First-principles data

Ca1 Mn6 O12 Si1 (I4_1/acd) by r²SCAN+U -> bulk modulus 181 GPa
La3As2Se (Immm) by r²SCAN+rVV10 -> bulk modulus 74 GPa
Hf1 Sb1 (Cmcm) by r2SCAN -> bulk modulus 105 GPa
Mg1 Pt7 (Fm-3m) by r²SCAN+rVV10 -> bulk modulus 252 GPa
Ti2Ta3Mo4 (P-3m1) by r2SCAN -> bulk modulus 201 GPa
Hf3 Ni3 Sb4 (I-43d) by PBEsol -> bulk modulus 139 GPa
C3 Ge1 Zr4 (P6_3/mmc) by r2SCAN -> bulk modulus 183 GPa
Ni4 P2 Ta1 (P4_2/mnm) by r²SCAN+rVV10 -> bulk modulus 243 GPa